Computed values

When crystalline W(C5H4tBu)2H2 (molecular solid, P-1, 2 f.u. per primitive cell, assumed isostructural with the molybdenum analogue) is calculated with rev-vdW-DF2 (remark: this method missed its lab check on differences between like compounds), the zero-point contribution to ΔH_sub is -3.6 kJ mol⁻¹.
We ran rev-vdW-DF2 on the sublimation 1/2 Y2(OtBu)2(C5H5)4(s) → YC14H19O(g) (molecular solid, P21/c, 2 f.u. per primitive cell, assumed isostructural with the erbium analogue) (remark: this method missed its lab check on differences between like compounds) and found that its zero-point contribution to ΔH_sub is -7.6 kJ mol⁻¹.
We ran rev-vdW-DF2 on solid Pd(C11H5F6N2)(acac) (C11H5F6N2 has SMILES FC(F)(F)c1cc(C(F)(F)F)c(-c2ccccn2)[n-]1) (crystalline molecular solid, P-1 symmetry, primitive-cell Z = 2) (remark: this method missed its lab check on differences between like compounds) and found that its zero-point contribution to ΔH_sub is -3.7 kJ mol⁻¹.
When solid C18H45B3N6 (SMILES CC(C)N(B1NB(N(C(C)C)C(C)C)NB(N(C(C)C)C(C)C)N1)C(C)C) (molecular crystal, space group Cc, 2 formula units per primitive cell) is calculated with rev-vdW-DF2 (remark: this method missed its lab check on differences between like compounds), the zero-point contribution to ΔH_sub is -1.1 kJ mol⁻¹.